DFT results

DFT-PBEsol predicts that ordered Cd0.5Zn0.5Te in R3m ([1-100]–[11-20] shear strain: +1.12%) has an effective mass of electrons of 0.07 m_e.